First-principles data

Compound & Case & Functional & Remark & Quadrupole coupling C_Q of ⁷¹Ga [MHz] \\
\hline
a-InGaZnO4 cooled at a rate of 3 × 10¹² K/s & Ga atom (bonded to 4 O; 3.44 Å from the defect) at interstitial H (charge -1; as a hydroxyl; nearest metals In at 2.3 Å, Ga at 2.5 Å, In at 2.5 Å, Ga at 2.8 Å and Zn at 3.0 Å) & LAK on r²SCAN geometries & such values missed their lab check; a learned potential made the glass; metals trap two of the electrons, and in HSE06 such forms are almost never as stable as charge +1 & 20.4 \\
amorphous InGaZnO_x (In/Ga/Zn molar ratio 1/3/2) & Ga atom (bonded to 5 O at 1.84 to 1.99 Å), undefected host, quenched structure no. 3 & HSE06 on r²SCAN geometries & such values missed their lab check; a learned potential made the glass; the sign means little, as η is near 1 & -7.2 \\
a-Ga2O3 & Ga atom (bonded to 6 O; 3.98 Å from the defect) at interstitial H (charge -1; as H on metal; nearest metals Ga at 1.6 Å, Ga at 1.7 Å, Ga at 2.5 Å, Ga at 2.6 Å and Ga at 3.2 Å) & LAK on r²SCAN geometries & such values missed their lab check; a learned potential made the glass; usually not the lowest form at this charge; the sign means little, as η is near 1 & -9.8 \\